When corundum-type Ti2O3 in R-3c is calculated with RPA@r2SCAN, the formation energy from the elements is -3.07 eV/atom. In the lab, Ti2O3 (R-3c) shows a formation enthalpy of -1520 kJ/mol (298 K). When Fe7Ir in P4/mmm is calculated with r²SCAN, the D(E) averaged from about 0.4 eV below to about 0.4 eV above EF is 0.659 states/eV per atom, the spin polarisation in the vicinity of the Fermi level is -43.66 % and the max. atomic spin moment ms is 2.911 μ_B.